First-principles data

| Formula | System | Method | Result |
|---|---|---|---|
| polar orthorhombic ZrO2 (space group 29) with a cation-site Ge fraction of 6.25% | clamped to the polar phase's (001) plane at -2% biaxial strain, in its own lowest orientation, one quasi-random Zr30Ge2O64 cell | r2SCAN+rVV10 | average Bader charge per Ge atom 2.51 e; average Bader charge per Zr atom 2.69 e; average Bader charge per O atom -1.34 e |
| polar orthorhombic Hf0.5Zr0.5O2 (space group 29) with a cation-site Ge fraction of 6.25% | (001) film at -2% biaxial strain, one quasi-random Hf15Zr15Ge2O64 cell | r2SCAN+rVV10 | average Bader charge per Ge atom 2.52 e; average Bader charge per Hf atom 2.72 e; average Bader charge per Zr atom 2.69 e; average Bader charge per O atom -1.35 e |